Simulation summary

## GaI (space group Cmcm)
r2SCAN+rVV10 results
lowest optical vibration at Γ: 14 cm⁻¹
highest vibration at Γ, with the longitudinal shift: 130 cm⁻¹

## defect chalcopyrite In2CdSe4
r2SCAN+rVV10 results
lowest optical vibration at Γ: 58 cm⁻¹
highest vibration at Γ, with the longitudinal shift: 232 cm⁻¹